Task: estimate the non-SCC DFTB (tight binding) result for wurtzite silicon carbide (initial structure: wurtzite).
Answer: energy relative to the P63mc structure 10.78 meV/atom